Formula	Symmetry	System	Functional	Result
trigermanium tetranitride	-	slab cut parallel to the (0001) plane, thickness ≈ 8 Å, Sb substituted for the outermost N	PBE0@PBE	ionisation energy 6.0 eV
TiAl	P-6m2	-	PET-OMAD-S (machine-learned potential)	average volume per atom 16 Å3/atom
RhCuAl4	I422	-	optB88-vdW	density of states N(E) averaged over approximately E_F ± 0.4 eV 0.423 states/eV per atom
RuCoNi3Al5	Amm2	-	DFT-PBE	lattice parameter a 2.974 Å; lattice constant b 4.075 Å; lattice parameter c 20.38 Å; volumetric mass density 6.332 g/cc; average nearest-neighbor distance 2.499 Å; average distance d_avg from Ni to the 14 nearest atoms 2.688 Å